[HSE06 on r2SCAN+rVV10 geometries] polar orthorhombic (Pca21) ZrO2 with Gd on 6.25% of the cation sites and compensating vacancies on 1.56% of the O sites, (001) film, in-plane biaxial strain +1%, a single quasi-random Zr30Gd2O63 configuration, best (lowest) unconstrained path found for reversing P in 32 f.u. (remark: not checked against measurements): switching barrier Eb = 17.0 meV per formula unit
[GGA-PBEsol] wurtzite Al0.67Sc0.33N with La on 8.33% of the cation sites, (0001) film at -3% biaxial strain, one quasi-random Al28Sc16La4N48 cell, uniform polarization reversal through the layered hexagonal structure (remark: not checked against measurements): switching barrier Eb = 432.7 meV per formula unit, relative energy of the reversed state (initial state = 0, dopants not redistributed) = 11.6 meV per formula unit, ferroelectric polarization Ps along c, half of the total reversal 2P_s = 120.9 μC/cm2
[GGA-PBEsol] polar orthorhombic (Pca21) Hf0.5Zr0.5O2 with Y on 6.25% of the cation sites and compensating vacancies on 1.56% of the O sites, -2% biaxially strained (111) film, disorder represented by a single Hf15Zr15Y2O63 SQS, concerted polarization flip, polar and spacer layers exchanging roles (remark: not checked against measurements): switching barrier Eb = 42.0 meV per formula unit, relative energy of the reversed state (initial state = 0, dopants not redistributed) = 20.1 meV per formula unit, ferroelectric polarization Ps along c, half of the total reversal 2P_s = 53.0 μC/cm2
[r²SCAN] B-substituted wurtzite Al0.75Sc0.25N (2.08% cation-site substitution), cell relaxed to zero stress, single Al35Sc12BN48 SQS, lowest-energy polarization inversion path found with no imposed uniformity, 48 f.u. (remark: not checked against measurements): switching barrier Eb = 66.6 meV per formula unit
[LDA] ZrO2:(La,F) in the polar Pca2₁ phase, 3.12% cation-site La and 1.56% anion-site F, no applied stress, Zr31LaO63F quasirandom supercell (one configuration), homogeneous reversal via polar-spacer layer interchange (remark: not checked against measurements): switching barrier Eb = 43.0 meV per formula unit, relative energy of the reversed state (initial state = 0, dopants not redistributed) = 16.0 meV per formula unit, ferroelectric polarization Ps along c, half of the total reversal 2P_s = 54.1 μC/cm2
[GGA-PBEsol] layer-ordered wurtzite ZnO with Mg on 50% of cation sites, filling one basal plane after the next adjacent one, Zn24Mg24O48 cell relaxed to zero stress, P reversal in 48 f.u., lowest-energy path obtained with no constraints imposed (remark: not checked against measurements; its saddle is one of uniform reversal): switching barrier Eb = 37.3 meV per formula unit
[r²SCAN] Sc-substituted wurtzite AlN (8.33% cation-site substitution), ε = +1% (biaxial), (0001) film, Al44Sc4N48 SQS supercell, collective wurtzite-to-wurtzite inversion via the layered-hexagonal geometry (remark: not checked against measurements): switching barrier Eb = 311.4 meV per formula unit, relative energy of the reversed state (initial state = 0, dopants not redistributed) = 0.0 meV per formula unit
[r2SCAN+rVV10] Ga-substituted wurtzite Al0.75Sc0.25N (8.33% cation-site substitution), (0001) film, in-plane biaxial strain -3%, a single quasi-random Al32Sc12Ga4N48 configuration, best (lowest) unconstrained path found for reversing P in 48 f.u. (remark: not checked against measurements): switching barrier Eb = 86.9 meV per formula unit
[GGA-PBEsol] Dy-substituted wurtzite AlN (4.17% cation-site substitution), cell relaxed to zero stress, single Al46Dy2N48 SQS, lowest-energy polarization inversion path found with no imposed uniformity, 48 f.u. (remark: not checked against measurements): switching barrier Eb = 82.4 meV per formula unit
[r2SCAN+rVV10] polar orthorhombic (Pca21) ZrO2 with La on 6.25% of the cation sites and compensating vacancies on 1.56% of the O sites, zero pressure, single Zr30La2O63 SQS realization, uniform (no nucleation or domain walls) switching via Pbcm with through-plane O displacement past the cations (remark: not checked against measurements): switching barrier Eb = 123.7 meV per formula unit, relative energy of the reversed state (initial state = 0, dopants not redistributed) = 5.3 meV per formula unit, ferroelectric polarization Ps along c, half of the total reversal 2P_s = 65.4 μC/cm2
[r²SCAN] Y-substituted wurtzite Al0.75Sc0.25N (16.7% cation-site substitution), ε = -1% (biaxial), (0001) film, Al28Sc12Y8N48 SQS supercell, collective wurtzite-to-wurtzite inversion via the layered-hexagonal geometry (remark: not checked against measurements): switching barrier Eb = 304.4 meV per formula unit, relative energy of the reversed state (initial state = 0, dopants not redistributed) = -2.8 meV per formula unit
[r²SCAN] La-substituted wurtzite Ga0.75Sc0.25N (12.5% cation-site substitution), cell relaxed to zero stress, single Ga30Sc12La6N48 SQS, lowest-energy polarization inversion path found with no imposed uniformity, 48 f.u. (remark: not checked against measurements): switching barrier Eb = 46.7 meV per formula unit
[r²SCAN] Pca2_1 ZrO2:(Gd,Ti) with 12.5% Gd and 6.25% Ti on the cation sublattice and 3.12% charge-compensating V_O on the O sublattice, cell relaxed to zero stress, single Zr26Gd4Ti2O62 SQS, lowest-energy polarization inversion path found with no imposed uniformity, 32 f.u. (remark: not checked against measurements; the polar phase is strongly distorted): switching barrier Eb = 72.1 meV per formula unit
[LDA] Mg-Zr co-doped wurtzite GaN with 4.17% Mg and 4.17% Zr on the cation sites, stress-free, single Ga44Mg2Zr2N48 special quasirandom structure, collective polarization reversal through the hexagonal-BN-like intermediate (remark: not checked against measurements): switching barrier Eb = 408.3 meV per formula unit, relative energy of the reversed state (initial state = 0, dopants not redistributed) = 0.9 meV per formula unit, ferroelectric polarization Ps along c, half of the total reversal 2P_s = 133.1 μC/cm2
[LDA] polar orthorhombic (Pca21) HfO2 with Ba on 3.12% of the cation sites and compensating vacancies on 1.56% of the O sites, +3% biaxially strained (111) film, disorder represented by a single Hf31BaO63 SQS, concerted polarization flip, polar and spacer layers exchanging roles (remark: not checked against measurements): switching barrier Eb = 80.6 meV per formula unit, relative energy of the reversed state (initial state = 0, dopants not redistributed) = 12.7 meV per formula unit, ferroelectric polarization Ps along c, half of the total reversal 2P_s = 45.1 μC/cm2
[HSE06 on r2SCAN+rVV10 geometries] polar orthorhombic (Pca21) ZrO2 with Mg on 3.12% of the cation sites and compensating vacancies on 1.56% of the O sites, (001) film, -2% biaxial strain, Zr31MgO63 SQS cell, homogeneous polarization switching via the tetragonal phase (remark: not checked against measurements): switching barrier Eb = 31.4 meV per formula unit